Simulation summary

formula & space group & case & functional & remark & result \\
\hline
O2Si & Fd-3m & -2.4% strain applied along the [111] axis & non-SCC DFTB (tight binding) & - & energy relative to the unstrained cell 6.222 meV/atom; uniaxial stress, positive in tension -5.077 GPa \\
HfZrTi2O8 & C222 & +1% uniaxial strain along [010] & PBEsol & - & energy relative to the unstrained cell 0.424 meV/atom; uniaxial stress, positive in tension 1.227 GPa \\
Hf2NbO8Zr & P-4m2 & (110) plane strained biaxially by +0.5% & PBEsol & - & energy relative to the unstrained cell 0.552 meV/atom; mean in-plane stress, positive in tension 2.037 GPa \\
HfZr & P-6m2 & -1.5% biaxial strain in the (0001) plane & PET-OMAD-S (machine-learned potential) & - & energy relative to the unstrained cell 4.803 meV/atom; mean in-plane stress, positive in tension -2.333 GPa \\
Cd3HgSe2Te2 & Pmm2 & -1% biaxial strain in the (001) plane & MACE-MPA-0 (machine-learned potential) & - & energy relative to the unstrained cell 0.759 meV/atom; mean in-plane stress, positive in tension -0.365 GPa \\
Mo5N8W3 & Cm & ε_biax = +3% in the (001) plane, all other strains zero & PET-OMat-S (machine-learned potential) & - & energy relative to the unstrained cell 35.47 meV/atom; mean in-plane stress, positive in tension 17.82 GPa \\
TiNbAlC & P-3m1 & +1.5% biaxial strain in the (0001) plane, other dimensions held & PET-MAD-S 1.6 (machine-learned potential) & - & energy relative to the unstrained cell 7.317 meV/atom; mean in-plane stress, positive in tension 5.312 GPa \\
BaCaO6Ti2 & Fm-3m & ε_biax = +3% in the (110) plane, all other strains zero & rigid-ion Morse (force field) & - & energy relative to the unstrained cell 25.72 meV/atom; mean in-plane stress, positive in tension 10.51 GPa \\
PtRu5 & P-6m2 & (0001) plane strained biaxially by -0.75% & PET-OMAD-S (machine-learned potential) & - & energy relative to the unstrained cell 3.061 meV/atom; mean in-plane stress, positive in tension -4.914 GPa \\
In6O12W & R-3 & uniaxial ε_[11-20] = +2%, ε⊥ = 0 & r2SCAN & - & energy relative to the unstrained cell 3.361 meV/atom; uniaxial stress, positive in tension 4.782 GPa \\
AlFe2Mn & I4/mmm & (100) plane strained biaxially by +2% & PET-OMat-S (machine-learned potential) & - & energy relative to the unstrained cell 11.19 meV/atom; mean in-plane stress, positive in tension 7.122 GPa \\
Fe2Pt3Pd3 & P4mm & +1.6% biaxial strain in the (001) plane & PET-OMat-S (machine-learned potential) & - & energy relative to the unstrained cell 4.622 meV/atom; mean in-plane stress, positive in tension 3.043 GPa \\
cubic SeZn & - & uniaxial ε_[111] = +2%, ε⊥ = 0 & Stillinger-Weber (force field) & - & energy relative to the unstrained cell 3.018 meV/atom; uniaxial stress, positive in tension 2.166 GPa \\
Bi3GeScSe7 & P3m1 & sheared by +5.4% between the [0001] and [11-20] axes & rev-vdW-DF2 & doubtful: the cell may not be fully relaxed & energy relative to the unstrained cell 3.963 meV/atom; shear stress 0.821 GPa \\
HfN6Ti5 & P-1 & (100) plane strained biaxially by -1.2% & GFN1-xTB (tight binding) & - & energy relative to the unstrained cell 2.879 meV/atom; mean in-plane stress, positive in tension -5.319 GPa \\
CdHgTe2 & P3m1 & -1% strain applied along the [11-20] axis & PBEsol & - & energy relative to the unstrained cell 0.397 meV/atom; uniaxial stress, positive in tension -0.365 GPa \\